Calculated properties

With HSE06 on r2SCAN+rVV10 geometries, we obtain for wurtzite GaN with Gd on 16.7% of the cation sites (stress-free, one quasi-random Ga40Gd8N48 cell) (remark: this method missed its lab check; 4f levels left out) a calculated E_gap (counting any defect levels) of 3.09 eV.
With LDA, we obtain for Si-substituted ZrO2 (monoclinic, P21/c) with a Si cation fraction of 6.25% (clamped to the polar phase's (001) plane at -2% biaxial strain, in its own lowest orientation, one quasi-random Zr30Si2O64 cell) (remark: not checked against measurements; the monoclinic phase is strongly distorted) a calculated E_gap (counting any defect levels) of 3.81 eV.
Calculations on wurtzite-type GaN with lutetium substituted on 16.7% of the cation sites (stress-free, one quasi-random Ga40Lu8N48 cell) with HSE06 (remark: this method missed its lab check) yield a calculated E_gap (counting any defect levels) of 3.19 eV.
Calculations on oxygen-deficient Ga-doped rutile TiO2 (2 Ti-site Ga and 1 O vacancy in 8 f.u.) (lowest arrangement found, (101) film clamped to the lattice of SnO2, space group P1) with HSE06 on r2SCAN+rVV10 geometries (remark: not checked against measurements; for one orientation of the dopants) yield a calculated E_gap of 3.82 eV.
Calculations on Pca2₁ Hf0.5Zr0.5O2 with 6.25% Sc on cation sites, compensated by vacancies on 1.56% of O sites ((111) film at +3% biaxial strain, one quasi-random Hf15Zr15Sc2O63 cell) with HSE06 on r2SCAN+rVV10 geometries (remark: not checked against measurements) yield a calculated E_gap (counting any defect levels) of 5.11 eV.
Calculations on Pca2₁ Hf0.25Zr0.75O2 with 6.25% Sc on cation sites, compensated by vacancies on 1.56% of O sites (stress-free, one quasi-random Zr23Hf7Sc2O63 cell) with HSE06 (remark: not checked against measurements) yield a calculated E_gap (counting any defect levels) of 5.08 eV.
Calculations on Al0.75Sc0.25N, layered hexagonal, buckling suppressed by constraint, Gd dopant on 12.5% of cation sites (stress-free, one quasi-random Al30Sc12Gd6N48 cell) with r2SCAN+rVV10 (remark: the same calculation in HSE06 missed its lab check; 4f levels left out) yield a calculated E_gap (counting any defect levels) of 1.76 eV.
With HSE06 on r2SCAN+rVV10 geometries, we obtain for Pca2₁ Hf0.5Zr0.5O2 with 3.12% Ca on cation sites, compensated by vacancies on 1.56% of O sites ((111) film at 0% biaxial strain, one quasi-random Zr16Hf15CaO63 cell) (remark: not checked against measurements) a calculated E_gap (counting any defect levels) of 5.11 eV.
With HSE06, we obtain for wurtzite-type AlN with indium substituted on 16.7% of the cation sites (stress-free, one quasi-random Al40In8N48 cell) (remark: this method missed its lab check) a calculated E_gap (counting any defect levels) of 4.22 eV.
Calculations on wurtzite-type GaN with yttrium substituted on 8.33% of the cation sites ((0001) film at +1% biaxial strain, one quasi-random Ga44Y4N48 cell) with r2SCAN+rVV10 (remark: the same calculation in HSE06 missed its lab check) yield a calculated E_gap (counting any defect levels) of 2.20 eV.
Calculations on Ta,N-codoped monoclinic HfO2 (P21/c) with Ta on 6.25% of cation sites and N on 3.12% of anion sites (stress-free, one quasi-random Hf30Ta2O62N2 cell) with HSE06 (remark: not checked against measurements) yield a calculated E_gap (counting any defect levels) of 5.00 eV.
With HSE06 on r2SCAN+rVV10 geometries, we obtain for wurtzite-type Al0.75Sc0.25N with yttrium substituted on 8.33% of the cation sites (stress-free, one quasi-random Al32Sc12Y4N48 cell) (remark: this method missed its lab check) a calculated E_gap (counting any defect levels) of 4.51 eV.
With HSE06 on r2SCAN+rVV10 geometries, we obtain for Pca2₁ ZrO2 with 6.25% Sc on cation sites, compensated by vacancies on 1.56% of O sites ((001) film at 0% biaxial strain, one quasi-random Zr30Sc2O63 cell, uniform polarization reversal with oxygen crossing the cation planes, through Pbcm) a calculated E_gap (at the transition state) of 4.77 eV.
With HSE06 on r2SCAN+rVV10 geometries, we obtain for cation-codoped polar orthorhombic HfO2 containing Al (6.25% of cation sites) and Ta (6.25% of cation sites) (stress-free, one quasi-random Hf28Al2Ta2O64 cell) (remark: not checked against measurements) a calculated E_gap (counting any defect levels) of 5.44 eV.
With PBEsol, we obtain for polar orthorhombic HfO2 whose cation sites are 6.25% Gd and 6.25% Sc, with 3.12% of the O sites vacant to compensate (stress-free, one quasi-random Hf28Gd2Sc2O62 cell) (remark: not checked against measurements; 4f levels left out) a calculated E_gap (counting any defect levels) of 3.59 eV.
With r2SCAN, we obtain for monoclinic (P21/c) ZrO2 (clamped to the polar phase's (011) plane at -1% biaxial strain, in its own lowest orientation) (remark: not checked against measurements) a calculated E_gap of 4.45 eV.
With HSE06, we obtain for wurtzite GaN with Zn on 4.17% of the cation sites and Zr on 4.17% of the cation sites (stress-free, one quasi-random Ga44Zn2Zr2N48 cell) (remark: this method missed its lab check) a calculated E_gap (counting any defect levels) of 3.10 eV.
With HSE06 on r2SCAN+rVV10 geometries, we obtain for brookite TiO2 with 1 Ba for Ti and 1 O vacancy in 16 formula units (lowest arrangement found, stress-free, space group P1) (remark: not checked against measurements; the brookite cell is partly reconstructed; the brookite cell's phonons weren't tested) a calculated E_gap of 4.11 eV.
Calculations on perovskite SrZrO3 ((001) film at -2% biaxial strain, space group P21/m) with DD-PBE0 on r2SCAN+rVV10 geometries (remark: not checked against measurements) yield a calculated E_gap of 5.84 eV.
With HSE06, we obtain for tetragonal (P42/nmc) Hf0.5Zr0.5O2 with Er on 6.25% of the cation sites and compensating vacancies on 1.56% of the O sites (stress-free, one quasi-random Hf15Zr15Er2O63 cell) (remark: not checked against measurements; 4f levels left out) a calculated E_gap (counting any defect levels) of 5.83 eV.
With HSE06 on r2SCAN+rVV10 geometries, we obtain for the 180° DW on (10-10) in wurtzite-type ZnS (the zigzag inversion boundary IDB*, at +4% biaxial strain across the polar axis) (remark: not checked against measurements; small changes of the gap are unreliable) a calculated E_gap (of a single domain, on the supercell's k-mesh) of 3.01 eV, a calculated E_gap (with the walls, on the supercell's k-mesh) of 2.99 eV, a VBM position relative to the single-domain VBM of 0.02 eV and a conduction-band edge shift relative to a single domain of 0.00 eV.
With r2SCAN, we obtain for wurtzite AlN with Mg on 16.7% of the cation sites and V on 8.33% of the cation sites (stress-free, one quasi-random Al36Mg8V4N48 cell) (remark: the same calculation in HSE06 missed its lab check) a calculated E_gap (counting any defect levels) of 1.04 eV.
With HSE06 on r2SCAN+rVV10 geometries, we obtain for perovskite SrTiO3 with 4 Sr replaced by Ca in a supercell of 8 formula units (one quasi-random cell, (001) film at +1% biaxial strain, space group Pm) (remark: not checked against measurements; for one orientation of the dopants) a calculated E_gap of 3.67 eV.
With HSE06 on r2SCAN+rVV10 geometries, we obtain for polar orthorhombic (Pca21) HfO2 ((011) film at +3% biaxial strain, uniform polarization reversal with oxygen crossing the cation planes, through Pbcm) a calculated E_gap (at the transition state) of 5.93 eV.
Calculations on ML GeS (structure type: SnS) (at -1% biaxial strain, relaxed from a polar start) with LDA (remark: not checked against measurements) yield a calculated E_gap of 1.00 eV.
Calculations on Pca21-phase ZrO2 with Ta on 12.5% and vacancies on 3.12% of the cation sites, the vacancies compensating the dopant charge (stress-free, one quasi-random Zr27Ta4O64 cell, uniform polarization reversal with the polar and spacer layers swapping roles) with HSE06 on r2SCAN+rVV10 geometries yield a calculated E_gap (at the transition state) of 5.18 eV.
With r2SCAN+rVV10, we obtain for polar orthorhombic (Pca21) Hf0.5Zr0.5O2 ((011) film at +2% biaxial strain, one quasi-random Hf16Zr16O64 cell) (remark: not checked against measurements) a calculated E_gap of 4.53 eV.
Calculations on Pca2₁ HfO2 with 3.12% Pb on cation sites, compensated by vacancies on 1.56% of O sites (stress-free, one quasi-random Hf31PbO63 cell, lowest unconstrained path found for polarization reversal in 32 formula units) with HSE06 on r2SCAN+rVV10 geometries yield a calculated E_gap (at the transition state) of 4.31 eV.
With r2SCAN+rVV10, we obtain for Al0.83Sc0.17N, layered hexagonal, buckling suppressed by constraint, La dopant on 4.17% of cation sites (stress-free, one quasi-random Al38Sc8La2N48 cell) (remark: the same calculation in HSE06 missed its lab check) a calculated E_gap (counting any defect levels) of 2.60 eV.
With HSE06 on r2SCAN+rVV10 geometries, we obtain for Ce-substituted Pca2₁ HfO2, 6.25% of cation sites ((111) film at -2% biaxial strain, one quasi-random Hf30Ce2O64 cell) (remark: not checked against measurements) a calculated E_gap (counting any defect levels) of 4.11 eV.
Calculations on a perovskite (SrTiO3)_4 cell with 1 H inserted interstitially and Ga occupying 1 of the Ti positions (lowest arrangement found, stress-free, space group Pm) with DD-PBE0 on r2SCAN+rVV10 geometries (remark: not checked against measurements) yield a calculated E_gap of 3.54 eV.
With HSE06 on r2SCAN+rVV10 geometries, we obtain for perovskite SrHfO3 with 2 Sr replaced by Ca in a supercell of 8 formula units (one quasi-random cell, stress-free, space group P21/m) (remark: not checked against measurements) a calculated E_gap of 5.91 eV.